First-principles data

formula; symmetry; system; functional; result
GaAlPAs; Pmm2; -; M08-SO; computed band gap 3.54 eV
C4H5N3Se5; P-1; -; r2SCAN+D3(BJ); "shear modulus (Hill average) 4.03 GPa; Young's modulus (Hill average) 10.28 GPa; Poisson's ratio (Hill average) 0.276"
In2GaTe2S; P4mm; under 4 GPa; vdW-DF-C09; computed band gap 0.00 eV
MgCoCu2B; P4/mmm; -; DFT (r2SCAN); "density 6.213 g/cm³; mean distance to the nearest neighbour 2.097 Å; lattice constant a 3.940 Å; lattice constant c 3.807 Å; mean distance from the Cu site to its 2 nearest neighbours 1.970 Å"